First-principles data

AMSET without the carriers' screening of phonons (r²SCAN's bands fitted to HSE06's, with spin-orbit coupling) gives ordered K$_{0.5}$Na$_{0.5}$SnSb (space group P3m1, No. 156) (temperature: 300, bands: hse06, carriers: electrons, doping: 19) an electron mobility at room temperature (AMSET) of 244 cm²/(V s), an AMSET electron mobility along the second-best axis at room temperature of 300 cm²/(V s), a ratio of POP to total scattering rate for electrons in the pristine crystal at room temperature of 93 %, a Fröhlich scattering rate for electrons in the pristine material at room temperature of 27.0 per ps, an electron drift mobility μ computed using AMSET at a carrier density of 10¹⁹ cm⁻³ and 300 K of 172 cm²/(V s) and an electron conductivity σ$_{n}$ at room temperature (10¹⁹ electrons/cm³, AMSET) of 275 S/cm.